Computed values

In the lab, undoped Sc2S3 (Fddd) shows a band gap of 2.8 eV. Within HSE06 hybrid DFT, Ti substituting for Sc (site 1 of 2) in Sc2S3 (Fddd) (1 in 16) (remark: doubtful) is found to have a calculated widest gap near the Fermi level of 1.382 eV.